Relaxed structures from a DFT study of the aqueous oxidation of the Si-Si bond of Si(OH)3-Si(SiH3)(GeH3)2 (a cluster model of SiGe) by HO2⁻; 3 further explicit waters, multistep oxidation

They can include metastable forms and fragments. Learned potentials proposed many of the starting structures.

The reactants' complex (2 Ge, 19 H, 8 O and 3 Si atoms, charge -1, singlet), relaxed in B3LYP-D4 in a continuum of water:
32
pbc="F F F"
O 2.539 0.471 0.411
Si 1.384 -0.686 0.128
O 0.562 -1.038 1.457
O 2.304 -1.949 -0.459
Si -0.032 0.034 -1.608
Si -0.617 2.286 -1.368
Ge 1.065 -0.21 -3.719
Ge -2.032 -1.277 -1.671
O 1.881 1.426 2.93
O 1.499 0.183 3.561
O -0.543 2.528 2.768
O -0.694 -3.417 1.439
O -1.706 0.196 2.053
H 2.403 0.954 1.26
H 1.139 -0.356 2.777
H 1.826 -2.724 -0.788
H 0.601 3.139 -1.296
H -1.431 2.755 -2.523
H -1.41 2.521 -0.132
H 2.405 0.56 -3.744
H 1.375 -1.696 -4.006
H 0.199 0.321 -4.883
H -2.977 -0.933 -0.498
H -2.821 -1.054 -2.981
H -1.704 -2.785 -1.575
H -2.274 0.188 1.269
H 1.008 1.917 2.868
H -0.616 3.164 2.04
H -0.228 -2.536 1.448
H -1.184 -3.419 0.602
H -0.874 -0.292 1.777
H -1.049 1.727 2.463

The products' complex (2 Ge, 19 H, 8 O and 3 Si atoms, charge -1, singlet), relaxed in B3LYP-D4 in a continuum of water:
32
pbc="F F F"
O -1.739 2.283 -1.133
Si -0.692 1.021 -1.301
O 0.824 1.358 -0.96
O -0.967 0.534 -2.855
Si -0.721 -1.222 0.872
Si 0.928 -0.242 2.229
Ge -2.615 -1.758 2.236
Ge 0.133 -3.263 -0.061
O -1.243 -0.21 -0.323
O 0.83 -1.446 -3.527
O 1.441 3.344 0.583
O -1.182 3.803 1.087
O 2.534 -0.483 -1.635
H -1.607 2.856 -0.339
H 1.223 -1.328 -4.405
H -0.371 -0.185 -3.176
H 0.527 1.123 2.666
H 1.088 -1.084 3.448
H 2.254 -0.155 1.565
H -3.728 -2.438 1.407
H -3.222 -0.491 2.882
H -2.215 -2.724 3.372
H 0.094 -4.389 0.997
H -0.722 -3.717 -1.265
H 1.595 -3.136 -0.542
H 2.547 -1.132 -0.915
H 1.534 -1.162 -2.886
H 1.234 2.543 -0.008
H -1.378 4.745 0.973
H -0.195 3.728 0.991
H 1.893 0.241 -1.326
H 1.916 2.986 1.348

An intermediate (2 Ge, 19 H, 8 O and 3 Si atoms, charge -1, singlet), relaxed in B3LYP-D4 in a continuum of water:
32
pbc="F F F"
O -0.347 -2.876 0.018
Si -0.109 -1.341 0.827
O -1.19 -1.758 2.059
O 1.536 -1.688 1.064
Si -0.721 -0.115 -1.121
Si -0.102 2.136 -1.243
Ge 0.299 -1.179 -3.006
Ge -3.083 -0.266 -1.459
O 0.133 0.334 1.498
O 0.615 0.391 2.893
O -2.247 1.585 2.111
O 3.346 0.099 0.112
O 2.991 1.627 2.352
H -1.274 -3.097 -0.145
H -1.338 -1.053 2.705
H 1.769 -2.587 0.79
H -0.408 2.718 -2.582
H 1.368 2.282 -1.039
H -0.784 2.986 -0.232
H 0.241 -0.306 -4.284
H -0.376 -2.527 -3.349
H 1.793 -1.475 -2.735
H -3.539 0.292 -2.828
H -3.863 0.515 -0.373
H -3.555 -1.737 -1.383
H 1.486 0.85 2.762
H -1.4 1.158 1.835
H -2.869 1.358 1.403
H 2.674 -0.57 0.403
H 2.947 0.536 -0.656
H 3.179 1.159 1.499
H 2.827 2.549 2.102
